| formula | space group | case | functional | remark | vacuum work function [eV] |
|---|---|---|---|---|---|
| In4 Ir1 Sc5(110) surface | P4/mmm | 6.7 Å film | PBEsol | - | 3.9 |
| Ge2 Ni1 Y1(100) surface | Cmcm | 8.1 Å film | HSE03 | - | 4.0 |
| C1 N2 Nb2 W1(11-20) surface | P-6m2 | 8.8 Å film | r²SCAN | - | 4.3 |
| Cr1 V1(010) surface | Cmmm | 8.3 Å film | r²SCAN | - | 5.0 |
| C1 Nb1 Ti2(100) surface | C2/m | 9.9 Å film | HSE06 | - | 4.0 |
| C1 N3 Zr4(11-20) surface | P-3m1 | 8.0 Å film | r2SCAN+D3(BJ)-ATM | - | 3.6 |
| Sn1 Ti1 Zr1 | - | (001)-oriented film, about 8 Å thick (on the ordered crystal's own axes) | PBEsol | - | 3.6 |
| HgSn3SbP | P21/m | (010) surface, 7.9 Å film | PBEsol | - | 4.3 |
| Ga1 O2 V1 | - | (11-20)-oriented film, about 8 Å thick (on the ordered crystal's own axes) | LDA+U | - | 4.2 |
| Al1 Fe1(001) surface | Imma | 16.3 Å film | r2SCAN+rVV10 | - | 4.5 |
| Cu3 Zr1(0001) surface | P6_3/mmc | 8.4 Å film | r2SCAN+SOC | - | 4.3 |
| Ta2Ge | Pnma | (100) surface, 10.2 Å film | HSEsol | - | 3.7 |
| Sc2MnRh3 | Cmmm | (100) surface, 8.7 Å film | LDA | - | 4.0 |
| C2 Ta1 Zr1(100) surface | P4/nmm | 6.4 Å film | vdW-DF-cx | - | 3.4 |
| Y3AlN | Cmcm | (110) surface, 10.2 Å film | r2SCAN+SOC | - | 2.8 |
| Co1 P1 Ti1(010) surface | Pnma | 5.3 Å film | r2SCAN+rVV10 | - | 4.4 |
| Y4Ag2InGa | R-3m | (11-20) surface, 12.8 Å film | PBEsol | - | 3.6 |
| Ir2B3 | P63/mmc | (10-10) surface, 8.0 Å film | vdW-DF2 | - | 5.4 |
| Pd3 Ta1(100) surface | Pmmn | 4.5 Å film | rMS-RPBEl | - | 4.9 |
| C3 Hf1 Nb1 W1(11-20) surface | P3m1 | 9.5 Å film | vdW-DF2 | - | 4.2 |
| Nb1 Se1 Si1 | P4/nmm | two-dimensional (2D) nanosheet, 1 layer | LDA | - | 4.8 |
| MnPt2Cu6 | C2/m | (100) surface, 15.8 Å film | LDA | not the ground state | 4.5 |
| Co3 Fe5(100) surface | I4/mmm | 7.9 Å film | r²SCAN | - | 4.9 |
| Al1 Co2 Mo1(110) surface | P4/mmm | 5.7 Å film | HISS | - | 4.5 |